Calculated properties

1. Ti2N (P42/mnm), interstitial Ar, under 1 bar of Ar, if no compound forms: r2SCAN (remark: not checked against measurements) log10 of the argon solubility (atoms per host atom) at 100 °C -116.2, log10 of the argon solubility (atoms per host atom) at 400 °C -67.4, log10 of the argon solubility (atoms per host atom) at 800 °C -44.8